{"compound": "CaNi2Al", "space_group": "P6_3/mmc", "method": "r²SCAN", "volumetric mass density [g/cc]": 4.25, "energy relative to the most stable decomposition products [meV/atom]": 41, "cohesive energy Ec [eV per atom]": 4.10, "DOS at EF [per eV per atom]": 0.58}
{"compound": "NiGeO2", "space_group": "P1", "method": "r²SCAN+U", "volumetric mass density [g/cc]": 5.40}
{"compound": "Sr3Ge2As4", "space_group": "P2_1/c", "method": "r²SCAN+rVV10", "volumetric mass density [g/cc]": 4.81, "energy relative to the most stable decomposition products [meV/atom]": -55, "cohesive energy Ec [eV per atom]": 3.88}
{"compound": "Sc3Ga3Al", "space_group": "C2/m", "method": "r²SCAN", "volumetric mass density [g/cc]": 4.60, "energy relative to the most stable decomposition products [meV/atom]": 37, "cohesive energy Ec [eV per atom]": 4.09, "DOS at EF [per eV per atom]": 0.52}
{"compound": "SrGa2Br6", "space_group": "R3", "method": "r²SCAN+rVV10", "volumetric mass density [g/cc]": 3.89, "energy relative to the most stable decomposition products [meV/atom]": 16, "cohesive energy Ec [eV per atom]": 3.23}
{"compound": "Er5BS4", "space_group": "I4/m", "method": "r²SCAN", "volumetric mass density [g/cc]": 8.06, "energy relative to the most stable decomposition products [meV/atom]": 5, "DOS at EF [per eV per atom]": 0.25}
{"compound": "orthorhombic ZnGeN2", "space_group": "Pna21", "method": "r²SCAN", "volumetric mass density [g/cc]": 6.07, "energy relative to the most stable decomposition products [meV/atom]": -229, "cohesive energy Ec [eV per atom]": 4.07}
{"compound": "Pd3Sn2Sb", "space_group": "Cmcm", "method": "r²SCAN", "volumetric mass density [g/cc]": 9.26, "energy relative to the most stable decomposition products [meV/atom]": 4, "cohesive energy Ec [eV per atom]": 4.02, "DOS at EF [per eV per atom]": 0.46}
{"compound": "SrCdSb2", "space_group": "P4/nmm", "method": "r²SCAN", "volumetric mass density [g/cc]": 6.14, "energy relative to the most stable decomposition products [meV/atom]": 20, "cohesive energy Ec [eV per atom]": 2.68, "DOS at EF [per eV per atom]": 0.18}
{"compound": "Y4GaN3", "space_group": "P63/mmc", "method": "r²SCAN", "volumetric mass density [g/cc]": 5.64, "energy relative to the most stable decomposition products [meV/atom]": 83, "cohesive energy Ec [eV per atom]": 5.79, "DOS at EF [per eV per atom]": 0.22}
{"compound": "Mg2OS", "space_group": "Pmmn", "method": "r²SCAN", "volumetric mass density [g/cc]": 2.90, "energy relative to the most stable decomposition products [meV/atom]": 68, "cohesive energy Ec [eV per atom]": 4.56}
{"compound": "CuMnInSe3", "space_group": "P-4", "method": "r²SCAN+rVV10", "volumetric mass density [g/cc]": 5.36, "energy relative to the most stable decomposition products [meV/atom]": 12, "cohesive energy Ec [eV per atom]": 3.71}